DFT results

r2SCAN+rVV10 gives pristine bixbyite Y₂O₃(111) after O-to-S substitution at 1.5 sites per nm² (cell area 1.94 nm²) a mean Bader charge before the modification (surface Y bonded to 1 S of the added atoms) of 2.19 e, a mean Bader charge after the modification (surface Y bonded to 1 S of the added atoms) of 2.15 e, a mean length of the intact back bonds to O before the modification (surface Y bonded to 1 S of the added atoms) of 2.272 Å and a mean length of the intact back bonds to O after the modification (surface Y bonded to 1 S of the added atoms) of 2.253 Å.
r2SCAN on HSE06 geometries gives the silver interstitial in hexagonal gallium(III) nitride (charge +2, spin 1/2, about Cs symmetry, nucleus: Ga with 4 N at 1.88 to 2.03 Å and 1 Ag at 2.53 Å, 4.24 Å from the atom with the most spin, mean of 2 alike) (remark: the isotropic part lacks core polarization; in a test radical the isotropic part was over 25% off the all-electron value) an isotropic ⁶⁹Ga hyperfine coupling a of -10.9 MHz and an axial ⁶⁹Ga hyperfine coupling b (A∥ = a + 2b) of 0.68 MHz.
harmonic transition-state theory on r2SCAN+rVV10//rev-vdW-DF2 gives the reaction cyclo[C(CH2)CCHCHCH]* → cyclo[C(CH)CCHCHCH]* + H* on Si-terminated PtSi(011) (axes b < a < c) precovered with 15.8 Si per nm² (A = 1.58 nm²) (remark: the same calculation in rev-vdW-DF2 missed its lab check on clean surfaces' barriers; the surface itself rearranges; the layer rearranges into a lower form than its reference; an adsorbed state may be short-lived; the layer rearranges into a higher form than its reference, and a lower one may exist; the search may have missed a lower arrangement of the layer) a log10 of the backward rate constant in s⁻¹ (300 °C, per site at unit coverages) of 4.3.
harmonic transition-state theory on r2SCAN+rVV10//rev-vdW-DF2 gives the reaction Ru(EtCp)2* → Ru(cyclo[C(CHCH3)CHCHCHCH])(EtCp)* + H* on Ru(0001) (remark: the same calculation in rev-vdW-DF2 missed its lab check on barriers; an adsorbate's ring lies on the surface, and has nearly left its metal) a log10 of the backward rate constant in s⁻¹ (300 °C, per site at unit coverages) of -9.3.
RPBE gives a single Zr adatom on the Ni(100) surface (remark: the same calculation in r2SCAN+rVV10 missed its lab check on barriers; the adatom is metastable, as it's lower once it enters or rearranges the surface) a hopping diffusion barrier in the easiest direction of 0.562 eV and a barrier for exchange with a surface atom of 0.976 eV.
hybrid DFT (HSE06) gives substitutional lithium on the magnesium site neighboring substitutional lithium on the magnesium site in rock-salt magnesia (charge 0, spin 1, about D2h symmetry, nucleus: Mg with 6 O at 2.07 to 2.12 Å, 2.12 Å from the atom with the most spin, mean of 4 alike) (remark: HSE06, which gave the structure, may spread the hole too far; the isotropic part lacks core polarization) a principal ²⁵Mg hyperfine value (smallest in size) of 0.97 MHz, a principal ²⁵Mg hyperfine value (middle in size) of 1.26 MHz and a principal ²⁵Mg hyperfine value (largest in size) of 1.34 MHz.
r2SCAN+rVV10 gives the band of the O-H stretch of hydrogen-bonded OH bonded to Si (mixed with the O-H stretch of hydrogen-bonded OH bonded to Ge; the lower in wavenumber of 2 such; one mode per cell) at the reacting site before the step Ge-O-H* + HfCl4 → Ge-O-HfCl3* + HCl (earlier: GeCl4 binds at O-H and loses Cl as HCl, then H2O replaces the grafted group's Cl with OH, releasing HCl (three times)) on Q³ α-cristobalite SiO₂(101) surface (4.9 SiOH nm⁻²) (simulation cell of 1.6 nm²) a mean length of the stretching bonds of 0.981 Å, a Cartesian force constant between the bond's two atoms (along the bond) of 40.8 eV/Å², a share of the named motion in the band of 75 % and a hydrogen-bond length from H to O of 1.83 Å.
DFT (r2SCAN) predicts that the hydrogen interstitial neighboring substitutional scandium on the silicon site in 4H-silicon carbide (#186) (4H polytype, -2 charge state, Si site with 4 C neighbors at 1.88–1.89 Å) (remark: such values missed their lab check) has an initial-state C 1s binding-energy shift from the perfect crystal (one atom 2.0 Å from the defect's centre) of -1.79 eV, an initial-state C 1s binding-energy shift from the perfect crystal (mean over 2 atoms 2.1 Å from the defect's centre) of -1.87 eV, an initial-state C 1s binding-energy shift from the perfect crystal (mean over 3 atoms 2.9 Å from the defect's centre) of -0.90 eV, an initial-state C 1s binding-energy shift from the perfect crystal (one atom 3.1 Å from the defect's centre) of -1.75 eV, an initial-state C 1s binding-energy shift from the perfect crystal (one atom 3.5 Å from the defect's centre) of -0.51 eV and an initial-state C 1s binding-energy shift from the perfect crystal (one atom 4.2 Å from the defect's centre) of -0.90 eV.